hybrid DFT (HSE06) gives Cd8 Cu1 Gd1 Hg6 Se8 Te8 (space group No. 6) a calculated band gap Eg of 0.63 eV.
hybrid DFT (HSE06) gives Hf1 K2 S4 Se1 Zn2 (space group No. 15) a calculated band gap Eg of 1.38 eV.
DFT (r2SCAN) gives the (010) surface of Au2 Hg2 Pd4 Sb1 (space group No. 65) a γ_surf of 0.62 J/m^2.
r2SCAN+rVV10 gives Ge1 In4 Te4 (space group No. 164) a heat of formation of -0.37 eV atom⁻¹.